Simulation summary

[PBEsol] hydrogen-terminated silicon (100)-(2×1) with one hydrogen atom at each end of every dimer, band of the C-H stretch of CH bonded to two C and Ru (5 modes per cell) at the reacting site after the step Si-H* + RuCp2 → Si-Ru(C5H5)* + CpH, supercell cross-section 1.2 nm² (remark: the product may have lower forms): ⟨d⟩ of the stretching bonds = 1.091 angstrom